r2SCAN-D4//ωB97X-D3(BJ) gives gaseous Zr(OMe)4(NH3) (name: amminetetramethoxozirconium) (remark: not checked against measurements) an IE_v of 8.22 eV and an adiabatic ionization potential of 7.83 eV.
ωB97M-V//ωB97X-D3(BJ) gives gaseous AsCl2(NHtBu) (name: (tert-butylamino)dichloroarsine) (remark: not checked against measurements) an IE_v of 9.32 eV, an adiabatic electron affinity of 1.36 eV and a negative-ion vertical detachment energy of 3.08 eV.
B2GP-PLYP-D3(BJ)//ωB97X-D3(BJ) gives gaseous SbO (name: antimony monoxide) (remark: not checked against measurements) an IE_v of 7.91 eV, an adiabatic ionization potential of 7.97 eV, a vertical electron affinity EA_v of 1.28 eV, an adiabatic electron affinity of 1.42 eV and a negative-ion vertical detachment energy of 1.39 eV.
B2GP-PLYP-D3(BJ)//ωB97X-D3(BJ) gives gaseous Zn(MeCp)2 (name: bis(methylcyclopentadienyl)zinc) (remark: not checked against measurements) an IE_v of 7.46 eV, an adiabatic ionization potential of 7.15 eV, an adiabatic electron affinity (anion optimises to a rearranged structure) of 0.45 eV and a vertical detachment energy (VDE) of the structurally rearranged anion of 1.73 eV.
r2SCAN-D4//ωB97X-D3(BJ) gives gaseous CrCl2 (name: chromium dichloride) (remark: not checked against measurements; an electronic state is unsure) an IE_v of 9.49 eV and a negative-ion vertical detachment energy of 2.84 eV.
ωB97M-V//ωB97X-D3(BJ) gives gaseous IrHCl2 (name: dichlorohydridoiridium) (remark: not checked against measurements) an IE_v of 9.80 eV, an adiabatic ionization potential of 9.76 eV, a vertical electron affinity EA_v of 2.81 eV, an adiabatic electron affinity of 3.00 eV and a negative-ion vertical detachment energy of 3.12 eV.
PBE0-D3(BJ)//ωB97X-D3(BJ) gives gaseous SiCpF (name: (cyclopentadienyl)fluorosilicon) (remark: not checked against measurements) an IE_v of 8.96 eV and an adiabatic ionization potential of 8.09 eV.
PBE0-D3(BJ)//ωB97X-D3(BJ) gives gaseous ZnMe(NSi2H6) (name: (disilylamido)(methyl)zinc) (remark: not checked against measurements) an IE_v of 9.02 eV, an adiabatic ionization potential of 8.56 eV, an adiabatic electron affinity of 0.20 eV and a negative-ion vertical detachment energy of 1.39 eV.
ωB97M-V//ωB97X-D3(BJ) gives gaseous HfClBr3 (name: tribromochlorohafnium) (remark: not checked against measurements) an IE_v of 10.92 eV, an adiabatic ionization potential of 10.50 eV, a vertical electron affinity EA_v of 0.88 eV, an adiabatic electron affinity of 1.33 eV and a negative-ion vertical detachment energy of 2.29 eV.
r2SCAN-D4//ωB97X-D3(BJ) predicts that gaseous Co(OH) (name: hydroxocobalt) (remark: not checked against measurements; not a one-electron transition, so may not be a spectrum's first strong band) has an IE_v of 8.12 eV.
B2GP-PLYP-D3(BJ)//ωB97X-D3(BJ) predicts that gaseous Ru(tBu-dad) (name: (1,4-di-tert-butyl-1,4-diazabutadiene)ruthenium) (remark: not checked against measurements; a ground state's spin is unsure) has an IE_v of 5.64 eV, a vertical electron affinity EA_v of 0.48 eV and an adiabatic electron affinity of 0.59 eV.
r2SCAN-D4//ωB97X-D3(BJ) gives gaseous NiCp (name: (cyclopentadienyl)nickel) an IE_v of 6.56 eV and an adiabatic ionization potential of 6.61 eV.
r2SCAN-D4//ωB97X-D3(BJ) gives gaseous GaFCl (name: chlorofluorogallium) (remark: not checked against measurements) an IE_v of 9.92 eV, an adiabatic ionization potential of 8.77 eV, a vertical electron affinity EA_v of 2.31 eV, an adiabatic electron affinity of 2.87 eV and a negative-ion vertical detachment energy of 3.38 eV.
B2GP-PLYP-D3(BJ)//ωB97X-D3(BJ) predicts that gaseous InHI2 (name: hydridodiiodoindium) (remark: not checked against measurements) has an IE_v of 9.41 eV, an adiabatic ionization potential of 9.01 eV and an adiabatic electron affinity of 1.80 eV.
r2SCAN-D4//ωB97X-D3(BJ) predicts that gaseous EtCOOH (name: propionic acid) (remark: this method's mean absolute error is over its lab check's limit) has an IE_v of 10.36 eV.
ωB97M-V//ωB97X-D3(BJ) predicts that gaseous HI (name: hydrogen iodide) has an IE_v of 10.21 eV.
CCSD(T)//ωB97X-D3(BJ) predicts that gaseous SCl2 (name: sulfur dichloride) (remark: not checked against measurements) has an IE_v of 9.59 eV, a vertical electron affinity EA_v of 0.28 eV and a negative-ion vertical detachment energy of 3.71 eV.
ωB97M-V//ωB97X-D3(BJ) predicts that gaseous BeMe2 (name: dimethylberyllium) (remark: not checked against measurements) has an IE_v of 10.53 eV and an adiabatic ionization potential of 9.98 eV.
PBE0-D3(BJ)//ωB97X-D3(BJ) gives gaseous BiF (name: bismuth monofluoride) (remark: not checked against measurements) an IE_v of 8.46 eV, an adiabatic ionization potential of 8.43 eV, a vertical electron affinity EA_v of 1.27 eV, an adiabatic electron affinity of 1.40 eV and a negative-ion vertical detachment energy of 1.42 eV.
CCSD(T)//ωB97X-D3(BJ) gives gaseous GaEtCl2 (name: dichloro(ethyl)gallium) an IE_v of 10.73 eV.
ωB97M-V//ωB97X-D3(BJ) gives gaseous Ru(CO)3(PH3) (name: tricarbonyl(phosphine)ruthenium) (remark: not checked against measurements) an IE_v of 7.63 eV, an adiabatic ionization potential of 6.65 eV, a vertical electron affinity EA_v of 0.80 eV, an adiabatic electron affinity of 1.33 eV and a negative-ion vertical detachment energy of 2.27 eV.
CCSD(T)//ωB97X-D3(BJ) predicts that gaseous BaBr (name: barium monobromide) (remark: not checked against measurements) has an IE_v of 5.01 eV, an adiabatic ionization potential of 5.04 eV, a vertical electron affinity EA_v of 1.03 eV, an adiabatic electron affinity of 1.11 eV and a negative-ion vertical detachment energy of 1.09 eV.
PBE0-D3(BJ)//ωB97X-D3(BJ) gives gaseous InBr3(OMe2) (name: tribromo(dimethyl ether)indium) (remark: not checked against measurements) an IE_v of 9.76 eV, an adiabatic ionization potential of 9.25 eV, a vertical electron affinity EA_v of 0.51 eV, an EA_ad (anion is a loosely bound fragment complex) of 1.77 eV and a VDE (fragmented anion, loosely held together) of 3.45 eV.
CCSD(T)//ωB97X-D3(BJ) gives gaseous Si(nPr)F2 (name: difluoro(propyl)silicon) (remark: not checked against measurements) an IE_v of 8.57 eV, an adiabatic ionization potential of 7.17 eV, a vertical electron affinity EA_v of 0.94 eV and a negative-ion vertical detachment energy of 2.27 eV.